Q: What does r2SCAN give for the complex formed by hydrogen at an interstitial site and vanadium at the silicon position in 4H-SiC (on the quasi-cubic site of Si, net spin 0 μB at charge +2 and 1 μB at charge +1) (remark: such values missed their lab check)?
A: The luminescence band width at 0 K for capture of an electron by the defect with charge +2 is 0.33 eV.

Task: estimate the DD-r2SCAN result for the complex formed by lithium at the gallium position and aluminum at the gallium position in α-GaN (net spin 1 μB at charge -1 and 0 μB at charge -2) (remark: such values missed their lab check).
Answer: luminescence band width at 0 K for capture of an electron by the defect with charge -1 0.48 eV and emission bandwidth at 0 K for hole capture by a center of charge -2 0.36 eV

Q: What does HISS give for silicon at the yttrium position in bixbyite Y2O3 (on the Y site with 6 O neighbours at a mean 2.28 Å, net spin 0 μB at charge -1 and 1 μB at charge -2, in a metastable form at charge -2) (remark: it has rearranged away from the named sites; the host also self-traps holes; such values missed their lab check)?
A: The emission bandwidth at 0 K for hole capture by a center of charge -2 is 0.57 eV.

Task: estimate the r2SCAN result for the complex formed by a hafnium vacancy and tungsten at the hafnium position in monoclinic HfO2 (net spin 0 μB at charge -2 and 1 μB at charge -3) (remark: the host also self-traps holes; such values missed their lab check).
Answer: emission bandwidth at 0 K for hole capture by a center of charge -3 0.51 eV

Task: estimate the DD-r2SCAN result for the complex formed by a substitutional sulfur atom and a substitutional indium atom in diamond cubic Si (space group No. 227) (net spin 0 μB at charge +1 and 1 μB at charge 0) (remark: such values missed their lab check).
Answer: luminescence band width at 0 K for capture of an electron by the defect with charge +1 0.07 eV and emission bandwidth at 0 K for hole capture by a center of charge 0 0.08 eV

Q: What does DD-r2SCAN give for cobalt at the titanium position in rutile TiO2 (space group No. 136) (net spin 1 μB at charge 0 and 2 μB at charge -1, in a metastable form at charge -1) (remark: the same atoms are lower as another defect; a lower electronic state was found; depends on the cell's size; such values missed their lab check)?
A: The luminescence band width at 0 K for capture of an electron by the defect with charge 0 is 0.51 eV.

Q: What does r2SCAN give for As on O's site in monoclinic ZrO2 (space group P21/c) (on the O site with 4 Zr neighbours at a mean 2.21 Å, net spin 1 μB at charge +4 and 0 μB at charge +3) (remark: it has rearranged away from the named sites; one charge is never the lowest (negative U); such values missed their lab check)?
A: The luminescence band width at 0 K for capture of an electron by the defect with charge +4 is 0.49 eV.

Task: estimate the r2SCAN result for fluorine at the oxygen position in hexagonal La2O3 (space group No. 164) (on the O site with 6 La neighbours at a mean 2.73 Å, net spin 0 μB at charge +1 and 1 μB at charge 0) (remark: the host also self-traps holes; such values missed their lab check).
Answer: emission bandwidth at 0 K for hole capture by a center of charge 0 0.47 eV